Calculated properties

Formula & Case & Theory & Remark & Result \\
\hline
sublimation 1/4 Zn4(C7H14NO2)4(Me)4(s) → ZnC8H17NO2(g) (C7H14NO2 has SMILES CC(C)N(C(=O)[O-])C(C)C) & molecular solid, space group P41, 4 formula units in the primitive cell & r2SCAN-D4//rev-vdW-DF2 & the same calculation in rev-vdW-DF2 missed its lab check on differences between like compounds & static sublimation energy without vibrational contributions 137.6 kJ/mol; heat of sublimation at 298 K (approximated as static energy − 2RT) 132.6 kJ/mol \\
solid Yb(C11H21Si2)3 (C11H21Si2 has SMILES C[Si](C)(C)c1cc[c-]([Si](C)(C)C)c1) & molecular crystal, space group P21/c, 4 formula units per primitive cell & r2SCAN-D4//rev-vdW-DF2 & the same calculation in rev-vdW-DF2 missed its lab check on differences between like compounds & static sublimation energy without vibrational contributions 154.8 kJ/mol; heat of sublimation at 298 K (approximated as static energy − 2RT) 149.9 kJ/mol; D4 dispersion contribution to the static sublimation energy 122.1 kJ/mol \\
solid Lu(bipy)(C6H9O2)3 (C6H9O2 has SMILES CCC(=O)C=C(C)[O-]) & molecular crystal, SG P21/c, 4 f.u./primitive cell, hypothetical packing modeled on the Er analog & rev-vdW-DF2 & this method missed its lab check on differences between like compounds; this functional's sublimation energies depend on the pseudopotentials & static sublimation energy without vibrational contributions 210.5 kJ/mol; heat of sublimation at 298 K (approximated as static energy − 2RT) 205.5 kJ/mol; cohesive energy of the crystal relative to unrelaxed molecules 228.0 kJ/mol; molecular relaxation energy (gas-phase minimum minus isolated molecule at its crystal geometry) -17.6 kJ/mol \\
solid Fe(C14H15)(C5Me5) (C14H15 has SMILES Cc1c2c(c(C)[c-]3cccc13)CCC2) & molecular solid crystallizing in P-1, primitive cell containing 2 formula units & PBE0-D4//rev-vdW-DF2 & the same calculation in rev-vdW-DF2 missed its lab check on differences between like compounds & static sublimation energy without vibrational contributions 116.0 kJ/mol; Δ$_{sub}$H at 298 K 111.4 kJ/mol; D4 dispersion contribution to the static sublimation energy 135.9 kJ/mol \\
release of one mole of NiC$_{16}$H$_{40}$O$_8$Sb$_2$ gas from 1/2 mol of crystalline Ni$_2$(C$_8$H$_{20}$O$_4$Sb)$_4$ & 1 formula unit per primitive cell of the P-1 molecular crystal & rev-vdW-DF2 & this method missed its lab check on differences between like compounds; this functional's sublimation energies depend on the pseudopotentials & static sublimation energy without vibrational contributions 205.9 kJ/mol; heat of sublimation at 298 K (approximated as static energy − 2RT) 201.0 kJ/mol \\
solid Nd(C2H12B2N)3(thf) (C2H12B2N has SMILES [BH3-][N+]([BH3-])(C)C) & molecular crystal, space group Pca21, 8 formula units per primitive cell, an ordered model of a disordered crystal & r2SCAN+rVV10//rev-vdW-DF2 & the same calculation in rev-vdW-DF2 missed its lab check on differences between like compounds & static sublimation energy without vibrational contributions 134.6 kJ/mol; heat of sublimation at 298 K (approximated as static energy − 2RT) 129.7 kJ/mol \\
sublimation 1/2 Hf2(C8H14NO2)2(OiPr)6(s) → HfC17H35NO5(g) (C8H14NO2 has SMILES COCCN=C(C)C=C(C)[O-]) & molecular crystal, P-1, Z = 1 per primitive cell, hypothetical packing taken from the Zr analogue & PBE0-D4//rev-vdW-DF2 & the same calculation in rev-vdW-DF2 missed its lab check on differences between like compounds & static sublimation energy without vibrational contributions 148.3 kJ/mol; Δ$_{sub}$H at 298 K 142.7 kJ/mol \\
sublimation 1/2 Ir2(cod)2Cl2(s) → IrC8ClH12(g) & orthorhombic molecular crystal in Pbca with 8 formula units in the unit cell & rev-vdW-DF2 & this method missed its lab check on differences between like compounds; this functional's sublimation energies depend on the pseudopotentials & static sublimation energy without vibrational contributions 197.2 kJ/mol; heat of sublimation at 298 K (approximated as static energy − 2RT) 192.2 kJ/mol \\
solid Fe2(acac)3(hfac)2 & disordered molecular crystal modeled as ordered, space group P-1, 2 formula units in the primitive cell & r2SCAN+rVV10//rev-vdW-DF2 & the same calculation in rev-vdW-DF2 missed its lab check on differences between like compounds & static sublimation energy without vibrational contributions 185.8 kJ/mol; heat of sublimation at 298 K (approximated as static energy − 2RT) 180.8 kJ/mol \\
solid Fe(C10H14O2)(CO)3 (C10H14O2 has SMILES CC(=O)OC1=CC(C)(C)CC=C1) & molecular crystal, space group P-1, 2 formula units per primitive cell & rev-vdW-DF2 & this method missed its lab check on differences between like compounds; this functional's sublimation energies depend on the pseudopotentials & static sublimation energy without vibrational contributions 107.8 kJ/mol; Δ$_{sub}$H at 298 K 102.5 kJ/mol; cohesive energy of the crystal relative to unrelaxed molecules 111.8 kJ/mol; molecular relaxation energy (gas-phase minimum minus isolated molecule at its crystal geometry) -4.0 kJ/mol \\
solid Cd(C17H29)2 (C17H29 has SMILES CC(C)(C)c1cc(C(C)(C)C)[c-](C(C)(C)C)c1) & molecular solid crystallizing in P21/c, primitive cell containing 2 formula units & rev-vdW-DF2 & this method missed its lab check on differences between like compounds; this functional's sublimation energies depend on the pseudopotentials & static sublimation energy without vibrational contributions 162.1 kJ/mol; heat of sublimation at 298 K (approximated as static energy − 2RT) 157.1 kJ/mol; cohesive energy of the crystal relative to unrelaxed molecules 166.9 kJ/mol; molecular relaxation energy (gas-phase minimum minus isolated molecule at its crystal geometry) -4.9 kJ/mol \\
sublimation 1/2 Zr2(C7H17N2O)2(OEt)6(s) → ZrC13H32N2O4(g) (C7H17N2O has SMILES CN(C)CC([O-])CN(C)C) & ordered model of a disordered molecular solid, space group P-1, 2 formula units in the primitive cell, assumed isostructural with the titanium analog & r2SCAN+rVV10//rev-vdW-DF2 & the same calculation in rev-vdW-DF2 missed its lab check on differences between like compounds & static sublimation energy without vibrational contributions 184.7 kJ/mol; heat of sublimation at 298 K (approximated as static energy − 2RT) 179.8 kJ/mol \\
solid Ti(C10H18N2P)3 (C10H18N2P has SMILES CC(C)(C)c1n[n-]c(C(C)(C)C)p1) & molecular crystal, space group P-1, 2 formula units per primitive cell, an ordered model of a disordered crystal & r2SCAN+rVV10//rev-vdW-DF2 & the same calculation in rev-vdW-DF2 missed its lab check on differences between like compounds & static sublimation energy without vibrational contributions 177.1 kJ/mol; heat of sublimation at 298 K (approximated as static energy − 2RT) 172.1 kJ/mol \\
solid Os(C14H15)(C5Me5) (C14H15 has SMILES Cc1c2c(c(C)[c-]3cccc13)CCC2) & molecular crystal, SG P-1, 2 f.u./primitive cell, hypothetical packing modeled on the Ru analog & r2SCAN+rVV10//rev-vdW-DF2 & the same calculation in rev-vdW-DF2 missed its lab check on differences between like compounds & static sublimation energy without vibrational contributions 142.3 kJ/mol; Δ$_{sub}$H at 298 K 138.1 kJ/mol \\